Simulation summary

compound; functional; remark; log10 of the rate constant in cm³ molecule⁻¹ s⁻¹ (100 °C, high-pressure limit); log10 of the rate constant in cm³ molecule⁻¹ s⁻¹ (200 °C, high-pressure limit); log10 of the rate constant in cm³ molecule⁻¹ s⁻¹ (300 °C, high-pressure limit); log10 of the rate constant in cm³ molecule⁻¹ s⁻¹ (400 °C, high-pressure limit)
the gas-phase ligand exchange ReCl5 + SiH(CH3)3 → ReHCl4 + SiCl(CH3)3; transition-state theory with Eckart tunneling on PW6B95-D3(BJ)//ωB97X-D3(BJ); "not checked against measurements; strong spin-orbit coupling is left out"; -16.6; -16.2; -15.9; -15.7